a-SiO2 (4.1 OH/nm²), butanoic acid adsorbed, 1.45 nm² of surface per supercell
functional: transition-state theory on optB88-vdW//r2SCAN+rVV10
remark: not checked against measurements; one patch of a glass that a learned potential made; the slab has a lower form
kB T² d ln k_des/dT for molecular desorption at 250 °C: 1.39 eV
log10 k_des (k_des in s⁻¹) for desorption of the intact molecule at 150 °C: 2.1
log10 k_des (k_des in s⁻¹) for desorption of the intact molecule at 250 °C: 5.2
log10 k_des (k_des in s⁻¹) for desorption of the intact molecule at 350 °C: 7.4
log10 k_des (k_des in s⁻¹) for desorption of the intact molecule at 450 °C: 8.9